DFT results

[RPBE] ZrFeAs (space group P-62m), compare: mixture: electronic band gap from the Hammer–Hansen–Nørskov (RPBE) functional = 0.00 eV